DFT results

| crystal | symmetry | case | method | result | experiment |
|---|---|---|---|---|---|
| RaTe$_{3}$ | P$\bar{4}$2$_{1}$m, no. 113 | temperature: 600, bands: hse06, carriers: holes, doping: 19 | strained cells' levels (r2SCAN, without spin-orbit coupling) | holes' deformation potential 1.7 eV | - |
| AlO$_{4}$Tl$_{5}$ | P2$_{1}$/c, no. 14 | - | DFT (r2SCAN) | density 8.41 g/cm³; energy above competing phases 36 meV/atom; cohesive energy 3.83 eV/atom | - |
| cubic BaO$_{3}$Zr | - | - | DFT (PBEsol) | static dielectric constant 74 | static permittivity 43 (cubic perovskite) |
| AlC$_{6}$O$_{2}$Sc$_{5}$Zr$_{2}$ | I4/mmm, no. 139 | - | DFT (r2SCAN) | shear modulus 128 GPa; Young's modulus 314 GPa | - |
| WMo3O6 | R3 | temperature: 300 | r2SCAN+U | share of the heat-carrying phonons' scattering that is by four-phonon collisions at 300 K by the Boltzmann equation in r2SCAN+U 2.0 %; free path beyond which half of the heat is carried at 300 K by the Boltzmann equation in r2SCAN+U 96.3 nm; rise in the lattice thermal conductivity in r2SCAN+U at 300 K with one isotope of each element 2.0 % | - |
| Ba3ScRuO6 | R-3c | - | DFT (r2SCAN) | formation energy -2.8 eV per atom | - |
| MgNiO$_{7}$P$_{2}$ | P1, no. 1 | - | r2SCAN+U | formation energy -2.5 eV per atom | - |
| TlSe | Fm-3m | - | G0W0@r2SCAN | lifetime of electrons at 2 eV by G0W0 9.3 fs; inelastic mean free path of electrons at 2 eV by G0W0 5.3 nm; inelastic mean free path of electrons at 5 eV by G0W0 2.3 nm; lifetime of holes at 2 eV by G0W0 3.8 fs; inelastic mean free path of holes at 2 eV by G0W0 2.7 nm | - |
| Bi$_{2}$MnNiO$_{6}$ | C2/c, no. 15 | - | r2SCAN+U | calculated band gap 1.4 eV | - |
| BP$_{6}$Y$_{8}$ | Fm$\bar{3}$m, no. 225 | - | a learned potential, quasi-harmonic to first order, on a structure that the potential relaxed and DFT didn't | thermal expansion along c at 300 K by a learned potential 8.4 10⁻⁶/K | - |
| CdP | Pbca | - | r2SCAN+rVV10 | density 5.61 g/cm³; energy above competing phases 13 meV/atom; cohesive energy 2.57 eV/atom | - |
| Cs2S2O5 | P21/m | - | r2SCAN+rVV10 | density 3.86 g/cm³; energy above competing phases 97 meV/atom; cohesive energy 4.19 eV/atom | - |
| Bi2MnFeO6 | P1 | wavelength: 193 | hybrid DFT (HSE06) | refractive index at 193 nm on HSE06's bands 2.59; birefringence at 193 nm on HSE06's bands 0.188 | - |
| CoCsS$_{3}$Y | Cmcm, no. 63 | - | r2SCAN+rVV10 | largest atomic moment 2.27 μB; magnetisation 0.00 T; lead of parallel spins over the best other order -45 meV per magnetic atom | - |
| La$_{2}$PbS$_{4}$ | I$\bar{4}$2d, no. 122 | - | r2SCAN+rVV10 | density 6.04 g/cm³; energy above competing phases 4 meV/atom; cohesive energy 5.41 eV/atom | - |
| AlBe$_{8}$LiMg$_{2}$N$_{8}$ | C2/m, no. 12 | - | r2SCAN with the gap of HSE06, with independent particles | highest principal long-wave refractive index 2.11; energy of the single oscillator that stands for its dispersion 10.5 eV | - |